crystal  system  method  result
gas-phase SiF2(CH3)2···Al(CH3)3 adduct formed prior to ligand exchange to SiF(CH3)3 and Al(CH3)2F  2S+1 = 1  ωB97X-D3(BJ)  ΔS(298 K, 1 bar) relative to separated reactants -157.3 J/(mol K); total Hirshfeld charge of the reactant 1 fragment 0.22 e
reactant complex of the gas-phase abstraction Cu(P(CH3)3)Cp + O → Cu(P(CH2)(CH3)2)Cp + OH  on the triplet surface  ωB97X-D3(BJ)  ΔS(298 K, 1 bar) relative to separated reactants -109.0 J/(mol K); copper–oxygen interatomic distance for the additional bond joining the reactants 1.85 Å; order of the additional copper-oxygen bond between the two reacting species from Mayer analysis 0.87; total Hirshfeld charge of the reactant 1 fragment 0.42 e; excess of spin-up over spin-down electrons on the first reactant's atoms 0.91
product complex of the gas-phase protolysis Rh(MeCp)(chd) + HI → Rh(chd)I + MeCpH  singlet; MeCpH: 1-methylcyclopentadiene, chd: 1,3-cyclohexadiene  ωB97X-D3(BJ)  ΔS(298 K, 1 bar) relative to separated reactants -164.1 J/(mol K); total Hirshfeld charge of the reactant 1 fragment 0.27 e
reactant complex of the gas-phase ligand exchange Al(CH3)2Cl + Al(N(CH3)2)3 → Al(N(CH3)2)(CH3)2 + Al(N(CH3)2)2Cl  2S+1 = 1  ωB97X-D3(BJ)  ΔS(298 K, 1 bar) relative to separated reactants -204.1 J/(mol K); internuclear distance R(Al–Al) of the extra bond between the two reacting species 2.64 Å; MBO of the additional inter-reactant Al–Al bond 0.17; carbon–aluminum interatomic distance for the additional bond joining the reactants 2.13 Å; order of the additional carbon-aluminum bond between the two reacting species from Mayer analysis 0.67; total Hirshfeld charge of the reactant 1 fragment -0.05 e
gas-phase GaF3···GeH4 adduct formed prior to ligand exchange to GaHF2 and GeH3F  2S+1 = 1  ωB97X-D3(BJ)  ΔS(298 K, 1 bar) relative to separated reactants -108.2 J/(mol K); gallium–germanium interatomic distance for the additional bond joining the reactants 3.01 Å; order of the additional gallium-germanium bond between the two reacting species from Mayer analysis 0.16; total Hirshfeld charge of the reactant 1 fragment -0.24 e
reactant complex of the gas-phase oxidative addition Cu(acac) + CH3CH2I → Cu(C2H5)(acac)I  singlet; acac: acetylacetonate  ωB97X-D3(BJ)  ΔS(298 K, 1 bar) relative to separated reactants -152.1 J/(mol K); total Hirshfeld charge of the reactant 1 fragment -0.17 e
the reactant complex of the gas-phase ligand exchange MoH2(O)Cl2 + AlH3 → MoH3(O)Cl + AlH2Cl  singlet  ωB97X-D3(BJ)  ΔS(298 K, 1 bar) relative to separated reactants -153.2 J/(mol K); molybdenum–aluminum interatomic distance for the additional bond joining the reactants 2.76 Å; order of the additional molybdenum-aluminum bond between the two reacting species from Mayer analysis 0.29; oxygen–aluminum interatomic distance for the additional bond joining the reactants 1.86 Å; order of the additional oxygen-aluminum bond between the two reacting species from Mayer analysis 0.66; total Hirshfeld charge of the reactant 1 fragment -0.04 e
the reactant complex of the gas-phase ligand exchange Ti(CH3CH(CH3)O)4 + SiH2Cl2 → Ti(CH3CH(CH3)O)3Cl + SiH2ClOCH(CH3)2  singlet  ωB97X-D3(BJ)  ΔS(298 K, 1 bar) relative to separated reactants -175.0 J/(mol K); total Hirshfeld charge of the reactant 1 fragment 0.07 e